Q: What does r²SCAN give for orthorhombic CeIrSb in Pnma, No. 62?
A: The ΔHf is -0.97 eV atom⁻¹.

Q: What does r²SCAN give for monoclinic LaIn₂BiSe₄ in P2/m, No. 10?
A: The ΔHf is -0.98 eV atom⁻¹.

Q: What does PET-OMat-S (machine-learned potential) give for Fe5AgPt3Ni in Pmm2?
A: The ΔHf is -0.07 eV atom⁻¹.

Task: estimate the N12 result for trigonal LiRhSe₂ in P3̄m1, No. 164.
Answer: ΔHf -0.66 eV atom⁻¹

Task: estimate the LDA result for Zn5Se2Te3 in Imm2 (remark: doubtful: it includes the strain energy of another functional's geometry).
Answer: ΔHf -0.36 eV atom⁻¹

Task: estimate the OFR2 result for NbAu4 in I4/mmm (remark: doubtful: it includes the strain energy of another functional's geometry).
Answer: ΔHf -0.10 eV atom⁻¹

Task: estimate the r²SCAN result for monoclinic Nb₂WS₄Se₂ in Cm, No. 8 (remark: doubtful: it includes the strain energy of another functional's geometry).
Answer: ΔHf -1.02 eV atom⁻¹

Task: estimate the LDA result for hexagonal Ga₃Bi in P6₃/mmc, No. 194 (remark: doubtful: it includes the strain energy of another functional's geometry).
Answer: ΔHf 0.12 eV atom⁻¹

Q: What does PET-OMat-S+D3(BJ) (machine-learned potential) give for a sheet of Ga2TeSe in Pnma (1 layer)?
A: The ΔHf is -0.36 eV atom⁻¹.

Task: estimate the r2SCAN+D3(BJ)-ATM result for tetragonal Y₅InSe₄ in I4/m, No. 87.
Answer: ΔHf -1.79 eV atom⁻¹

Q: What does LDA give for a sheet of Sn3S3Se2Te in Cm (1 layer) (remark: doubtful: it includes the strain energy of another functional's geometry)?
A: The ΔHf is -0.27 eV atom⁻¹.

Q: What does r²SCAN give for tetragonal ThPd₂Ge₂ in I4/mmm, No. 139?
A: The ΔHf is -0.85 eV atom⁻¹.

Task: estimate the PET-OMAD-S+D3(BJ) (machine-learned potential) result for orthorhombic InGaTe₅ in Cmc2₁, No. 36.
Answer: ΔHf -0.17 eV atom⁻¹

Task: estimate the MACE-MPA-0 (machine-learned potential) result for calcium carbonate-IIIb.
Answer: ΔHf -2.44 eV atom⁻¹
Experimentally, CaCO3 (trigonal, R-3c) has a formation enthalpy of -1207 kJ/mol, or -2.502 eV/atom.

Task: estimate the HSE06 result for orthorhombic HfTi₃Au₄ in Fmm2, No. 42.
Answer: ΔHf -0.48 eV atom⁻¹

Task: estimate the r²SCAN result for orthorhombic Cs₂K₄I₅Br in Amm2, No. 38.
Answer: ΔHf -1.85 eV atom⁻¹

Q: What does HSE06+D3(BJ) give for an isolated sheet of orthorhombic TaMoSe₄ in Pmma, No. 51 (layer count 1) (remark: doubtful: it includes the strain energy of another functional's geometry)?
A: The ΔHf is -0.64 eV atom⁻¹.

Task: estimate the HSE06 result for trigonal Sc₃AgZn₈ in P3m1, No. 156.
Answer: ΔHf -0.30 eV atom⁻¹

Task: estimate the r²SCAN result for monoclinic Cu₄Zn₂SnGeSe₈ in C2, No. 5.
Answer: ΔHf -0.46 eV atom⁻¹

Task: estimate the r²SCAN result for tetragonal Ti₂V₂Ir in I4/mmm, No. 139.
Answer: ΔHf -0.49 eV atom⁻¹

Q: What does PET-OMAD-S (machine-learned potential) give for orthorhombic V₂Rh₃ in Immm, No. 71?
A: The ΔHf is -0.35 eV atom⁻¹.

Q: What does vdW-DF3-opt1 give for orthorhombic Cd₃HgSeS₃ in Amm2, No. 38 (remark: doubtful: it includes the strain energy of another functional's geometry)?
A: The ΔHf is -0.56 eV atom⁻¹.

Task: estimate the BEEF-vdW result for hexagonal Sc₄GaC₂Bi in P6̄m2, No. 187 (remark: doubtful: it includes the strain energy of another functional's geometry).
Answer: ΔHf -0.62 eV atom⁻¹

Task: estimate the r2SCAN+D3(BJ) result for orthorhombic Ti₆TeSe₅ in Cmm2, No. 35.
Answer: ΔHf -1.17 eV atom⁻¹